Computed values

With r²SCAN, we obtain for Ir on Mg's site in rutile MgF2 in P42/mnm (remark: the spin is unsure) a local moment on the Ir atom (charge +2, in its PAW sphere) of 0.76 μB, a local moment on the Ir atom (charge 0, in its PAW sphere) of 0.84 μB, a local moment on the Ir atom (charge -1, in its PAW sphere) of 1.72 μB and a local moment on the Ir atom (charge -2, in its PAW sphere) of 0.87 μB.
Calculations on a pair made of an aluminum-site vacancy and a nitrogen dopant on an oxygen site in θ-Al2O3 (charge +1, spin 1/2, on the Al site with 4 O at a mean 1.77 Å and the O site with 3 Al at a mean 1.83 Å, about C1 symmetry, nucleus: Al with 6 O at 1.83 to 2.07 Å, 3.12 Å from the atom with the most spin) with DD-PBE0 on HSE06 geometries (remark: the isotropic part lacks core polarization) yield an isotropic ²⁷Al hyperfine coupling a of 14.4 MHz and an axial ²⁷Al hyperfine coupling b (A∥ = a + 2b) of 2.37 MHz.
Calculations on the band of the O-C stretch of CH3 bonded to O (the lower in wavenumber of 2 such; one mode per cell) at the reacting site after the step O-Hf(OMe)3* + H2O → O-Hf(OH)(OMe)2* + MeOH (earlier: Hf(OMe)4 monomer binds at O-H and loses OMe as MeOH) on hydroxylated α-cristobalite SiO2(101) (single silanols, 4.9 OH/nm²) (cell area 1.6 nm²) with r²SCAN+rVV10 (remark: the product may have lower forms) yield a mean length of the stretching bonds of 1.415 Å and a Cartesian force constant between the bond's two atoms (along the bond) of 21.2 eV/Å².
With rev-vdW-DF2, we obtain for CH3 adsorbed on Si-terminated NbSi2(10-12) precovered with 16.9 Nb per nm² (1.53 nm² cell) (remark: the surface itself rearranges; the layer rearranges into a lower form than its reference; an adsorbed state may be short-lived; the layer is metastable) a net Bader charge on the adsorbate of -0.63 e, a work function change on adsorption of -0.09 eV and a highest harmonic wavenumber of the adsorbate of 2964 cm-1.
With r²SCAN, we obtain for a Ga atom (bonded to 4 O and 1 H; to 5 O without the defect; 1.85 Å from the defect) at an O vacancy holding two H (charge 0; as two H on metals; the missing O was bonded to 3 Ga; nearest metals Ga at 1.9 Å, Ga at 1.9 Å, Ga at 2.1 Å, Ga at 3.1 Å and Ga at 3.6 Å) in amorphous In-Ga mixed oxide with a molar In-to-Ga ratio of 1:5 (remark: such values missed their lab check; a learned potential made the glass) a quadrupole coupling C_Q of ⁷¹Ga of -28.8 MHz and a field-gradient asymmetry η of 0.53.
With r²SCAN+rVV10, we obtain for the reaction Si-CH3 + H2S → Si-SH + CH4 of one molecule with one Si-CH3 bond in hydrogenated amorphous silicon carbide (SiC:H) with 42% H (modelled as Si40C44H60) (at one 1.87 Å bond picked for a low transition state, with the attacked Si bonded to 1 H and 3 C, and the leaving C to 3 H and 1 Si at angles of 107°, 112° and 114° to the bond, in the product) (remark: the glass is a bond-switching model) a Bader charge of the attacked Si of 2.64 e and a Bader charge of the molecule's S of -0.64 e.
With PBE0-D3(BJ)/SMD//B3LYP-D4, we obtain for the aqueous reaction CH3C(O)OOH + H16GeO2Si9 (SMILES [OH][Ge]1([OH])[SiH]2[SiH2][SiH]3[SiH2][SiH]([SiH2]2)[SiH2][SiH]1[SiH2]3) → CH3COOH + H16GeO3Si9 (SMILES [OH][Ge]1([OH])[O][SiH]2[SiH2][SiH]3[SiH2][SiH]([SiH2]2)[SiH2][SiH]1[SiH2]3) (pure water as a continuum only, non-dissociated solutes at 1 mol/L) (remark: checked against only a few measurements) a Gibbs energy of reaction at 25 °C of -411.4 kJ/mol.
With PBEsol on HSE06 geometries, we obtain for a silver dopant on a gallium site in GaN (charge 0, spin 1, about Cs symmetry, nucleus: Ag with 4 N at 2.13 to 2.18 Å, part of the defect, 2.18 Å from the atom with the most spin) (remark: transition-metal guests' couplings missed their lab check; the orbital term is left out, and may be large) an axial ¹⁰⁷Ag hyperfine coupling b (A∥ = a + 2b) of -5.68 MHz.
With r²SCAN+rVV10, we obtain for Ga-Y codoped zincblende AlN with 8.33% and 8.33% of the cations replaced, respectively (stress-free, Al40Ga4Y4N48 SQS supercell, one configuration) a volume per cation site of 22.00 Å³.
With HSE06 on r²SCAN+rVV10 geometries, we obtain for layered hexagonal (held flat) ZnO with Cd on 25% of the cation sites (clamped to the wurtzite phase's (0001) plane at 0% biaxial strain, one quasi-random Zn36Cd12O48 cell) (remark: this method missed its lab check) a computed band gap (counting any defect levels) of 2.34 eV.
Calculations on Hf on Al's site next to Ti on Al's site in wurtzite AlN in P63mc (charge +1, spin 1/2, about Cs symmetry, nucleus: Hf with 5 N at 2.01 to 2.90 Å, part of the defect, 3.15 Å from the atom with the most spin) with DD-PBE0 on HSE06 geometries (remark: hardly checked against measurements for such a metal; the isotropic part lacks core polarization) yield an isotropic ¹⁷⁷Hf hyperfine coupling a of -4.53 MHz and an axial ¹⁷⁷Hf hyperfine coupling b (A∥ = a + 2b) of 1.59 MHz.
With HSE06+D3(BJ)//r²SCAN+rVV10, we obtain for a single Mg adatom on hydroxylated monoclinic HfO2(-111), with 2.3 terminal OH and 2.3 bridging OH per nm² (unreacted with the surface) (remark: the same calculation in r2SCAN+rVV10 missed its lab check) a binding energy against the free atom (positive if bound) of 0.74 eV.
Calculations on the reaction SiHCl2* → SiCl2* + H* (decomposition of an adsorbed fragment; the group's H moves to a surface Ge atom that is two bonds from its site, and its Si atom bonds to a surface Ge atom that is two bonds from its site) at the two atoms of one dimer (Ge-SiHCl2 and Ge-H) on otherwise clean Ge(001)-(2×1) surface (2.56 nm² surface cell) with r²SCAN+rVV10 (remark: a state with two lone dangling bonds may have a lower, spin-polarized form) yield a zero-point correction to the reaction energy of -0.02 eV.
With PBEsol, we obtain for diffusion of B along the (10-11)[1-210] symmetric tilt GB in hcp Ru (remark: the same calculation in r2SCAN missed its lab check) a migration barrier of the interstitial B (along [1-210]) of 1.19 eV and a migration barrier of the interstitial B (along [10-1-2]) of 2.18 eV.
Calculations on gaseous MoCpF2 (name: (cyclopentadienyl)difluoromolybdenum) with CCSD(T)//ωB97X-D3(BJ) (remark: not checked against measurements) yield an anion vertical detachment energy of 1.53 eV.
Calculations on a Ga atom (bonded to 4 O; 3.62 Å from the defect) at an O vacancy (charge 0; the missing O was bonded to 2 In, 1 Ga and 1 Zn; nearest metals Zn at 1.6 Å, Ga at 1.7 Å, In at 2.4 Å, In at 2.6 Å and In at 3.5 Å) in amorphous In-Ga-Zn oxide (In:Ga:Zn = 2:3:1) with LAK on r²SCAN geometries (remark: such values missed their lab check; a learned potential made the glass) yield a quadrupole coupling C_Q of ⁷¹Ga of -7.5 MHz.